AM05 gives monoclinic Zr$_{5}$Se$_{2}$S$_{2}$ [#12] (remark: doubtful: it includes the strain energy of another functional's geometry) an energy of mixing from Zr5Se4 and Zr5S4 in the I4/m structure of -4.315 meV/atom.